{"formula": "bare Cu(110)", "case": "surface Cu atom (bonded to 7 Cu, and to C and Co of the adsorbate; 0.1 Å above the adsorbate-free surface's top heavy atom; one of 3 alike) beside the adsorbed product of the step CoCp(CO)2 → Co(C5H5)(CO)* + CO*, coverage 0.93 per nm²", "xc": "r2SCAN on r2SCAN+rVV10 geometries", "remark": "the product may have lower forms", "Bader charge of Cu (ground state) [e]": 0.10, "Bader charge of Cu (with the core hole, counting its charge) [e]": 0.59, "range of the initial-state Cu 2p3/2 shifts over the like atoms (highest less lowest) [eV]": 0.26}
{"formula": "ZrSi2", "sg": "Cmcm", "case": "Cu migration by the vacancy mechanism, on Zr's site, paired with a vacancy of Zr, axes c < a < b", "xc": "DFT-r2SCAN", "Bader charge of Cu (in the lowest state) [e]": -0.73, "magnetic moment of Cu (in the lowest state) [μB]": 0, "relaxation volume (in the lowest state) [Å³]": -4.6, "shortest Cu-Si distance (in the lowest state) [Å]": 2.26, "shortest Cu-Zr distance (in the lowest state) [Å]": 2.88}